1. isolated Ag adatom on Ti(0001) at an A step (square microfacet): transition-state theory on RPBE with PBEsol's prefactor (remark: the same calculation in r2SCAN+rVV10 missed its lab check on barriers) interlayer mass-transport rate per path, hopping mechanism, downward, at 25 °C 28000 s⁻¹, interlayer mass-transport rate per path, hopping mechanism, downward, at 100 °C 960000 s⁻¹, interlayer mass-transport rate per path, hopping mechanism, downward, at 250 °C 5.4e+07 s⁻¹, interlayer mass-transport rate per path, hopping mechanism, downward, at 400 °C 5.1e+08 s⁻¹
2. single Zn adatom at a close-packed step of Au(100): transition-state theory on r2SCAN+rVV10 (remark: this method missed its lab check on barriers; a lower route may have been missed) interlayer mass-transport rate per path, hopping mechanism, downward, at 25 °C 0.14 s⁻¹, interlayer mass-transport rate per path, hopping mechanism, downward, at 100 °C 76 s⁻¹, interlayer mass-transport rate per path, hopping mechanism, downward, at 250 °C 100000 s⁻¹, interlayer mass-transport rate per path, hopping mechanism, downward, at 400 °C 5.6e+06 s⁻¹
3. single Fe adatom at a close-packed step of Mo(110): transition-state theory on PBEsol with r2SCAN+rVV10's prefactor (remark: the same calculation in r2SCAN+rVV10 missed its lab check on barriers) interlayer mass-transport rate per path, hopping mechanism, downward, at 25 °C 1.3e-05 s⁻¹, interlayer mass-transport rate per path, hopping mechanism, downward, at 100 °C 0.039 s⁻¹, interlayer mass-transport rate per path, hopping mechanism, downward, at 250 °C 380 s⁻¹, interlayer mass-transport rate per path, hopping mechanism, downward, at 400 °C 62000 s⁻¹
4. adsorbed Nb monomer at a type-B step (triangular microfacet) on Ru(0001): transition-state theory on RPBE with PBEsol's prefactor (remark: the same calculation in r2SCAN+rVV10 missed its lab check on barriers) interlayer mass-transport rate per path, hopping mechanism, downward, at 25 °C 0.0025 s⁻¹, interlayer mass-transport rate per path, hopping mechanism, downward, at 100 °C 2.5 s⁻¹, interlayer mass-transport rate per path, hopping mechanism, downward, at 250 °C 6800 s⁻¹, interlayer mass-transport rate per path, hopping mechanism, downward, at 400 °C 540000 s⁻¹
5. isolated In adatom on Pt(111) at an A step (square microfacet): transition-state theory on PBEsol (remark: the same calculation in r2SCAN+rVV10 missed its lab check on barriers) interlayer mass-transport rate per path, hopping mechanism, downward, at 25 °C 9e+08 s⁻¹, interlayer mass-transport rate per path, hopping mechanism, downward, at 100 °C 4e+09 s⁻¹, interlayer mass-transport rate per path, hopping mechanism, downward, at 250 °C 2.2e+10 s⁻¹, interlayer mass-transport rate per path, hopping mechanism, downward, at 400 °C 5.7e+10 s⁻¹
6. single Ti adatom at a close-packed step of Rh(100): transition-state theory on PBEsol (remark: the same calculation in r2SCAN+rVV10 missed its lab check on barriers) interlayer mass-transport rate per path, hopping mechanism, downward, at 25 °C 1.3e-10 s⁻¹, interlayer mass-transport rate per path, hopping mechanism, downward, at 100 °C 3.9e-06 s⁻¹, interlayer mass-transport rate per path, hopping mechanism, downward, at 250 °C 0.49 s⁻¹, interlayer mass-transport rate per path, hopping mechanism, downward, at 400 °C 330 s⁻¹
7. isolated Co adatom on Os(0001) at an A step (square microfacet): transition-state theory on r2SCAN+rVV10 (remark: this method missed its lab check on barriers) interlayer mass-transport rate per path, hopping mechanism, downward, at 25 °C 1.8e+06 s⁻¹, interlayer mass-transport rate per path, hopping mechanism, downward, at 100 °C 3.2e+07 s⁻¹, interlayer mass-transport rate per path, hopping mechanism, downward, at 250 °C 8.6e+08 s⁻¹, interlayer mass-transport rate per path, hopping mechanism, downward, at 400 °C 5.4e+09 s⁻¹
8. single Zn adatom at a close-packed step of Nb(110): transition-state theory on RPBE with PBEsol's prefactor (remark: the same calculation in r2SCAN+rVV10 missed its lab check on barriers; the slab's magnetism may be an artefact) interlayer mass-transport rate per path, hopping mechanism, downward, at 25 °C 1.8e+07 s⁻¹, interlayer mass-transport rate per path, hopping mechanism, downward, at 100 °C 1.8e+08 s⁻¹, interlayer mass-transport rate per path, hopping mechanism, downward, at 250 °C 2.4e+09 s⁻¹, interlayer mass-transport rate per path, hopping mechanism, downward, at 400 °C 1e+10 s⁻¹